{"compound": "As6 Ga1 In5", "space_group": "Cm, monoclinic", "method": "PBE", "B_0 [GPa]": 50}
{"compound": "N2 Na1 Sb1", "space_group": "I-42d, tetragonal", "method": "PET-MAD-S 1.6 (machine-learned potential)", "B_0 [GPa]": 69}
{"compound": "Hf1 Si4 Ti1", "space_group": "F222, orthorhombic", "method": "MACE-MPA-0 (machine-learned potential)", "B_0 [GPa]": 154}
{"compound": "Cd1 Mg1 O4 Zn2", "space_group": "Amm2, orthorhombic", "method": "PBEsol", "B_0 [GPa]": 114}